Computed values

CaCu2Si (calcium copper silicide) (P63/mmc, no. 194), Cu-site Ag (Ag_Cu), 1 out of 16; optB88-vdW (remark: doubtful); electronic DOS in a window of about ±0.4 eV centered on the Fermi energy 0.347 states/eV per atom